First-principles data

CrAs3 [Im-3]
functional: r²SCAN
absolute value of eQV_zz/h at the arsenic nucleus: 164 MHz
frequency of the uppermost As NQR line: 87.8 MHz

SrRu2Sn2B [P4/mmm, tetragonal]
functional: r²SCAN
absolute value of eQV_zz/h at the ruthenium nucleus: 49.0 MHz
frequency of the uppermost Ru NQR line: 14.0 MHz
principal component of the electric field gradient at the tin site: 5.30 ×10²¹ V/m²
asymmetry parameter η of the Sn EFG tensor: 0.00
principal component of the electric field gradient at the boron site: 1.99 ×10²¹ V/m²
asymmetry parameter η of the B EFG tensor: 0.00

Sr2GdBiO6 [P2_1/c, monoclinic]
functional: r²SCAN
absolute value of eQV_zz/h at the gadolinium nucleus: 97.7 MHz
frequency of the uppermost Gd NQR line: 52.2 MHz
principal component of the electric field gradient at the bismuth site: 3.66 ×10²¹ V/m²
asymmetry parameter η of the Bi EFG tensor: 0.79
absolute value of eQV_zz/h at the bismuth nucleus: 37.4 MHz
frequency of the uppermost Bi NQR line: 5.90 MHz

Na4BeAlSi4O12Cl [I-4]
functional: r²SCAN
absolute value of eQV_zz/h at the beryllium nucleus: 0.043 MHz
frequency of the uppermost Be NQR line: 0.021 MHz
principal component of the electric field gradient at the aluminum site: -0.41 ×10²¹ V/m²
asymmetry parameter η of the Al EFG tensor: 0.00
absolute value of eQV_zz/h at the aluminum nucleus: 1.47 MHz
frequency of the uppermost Al NQR line: 0.441 MHz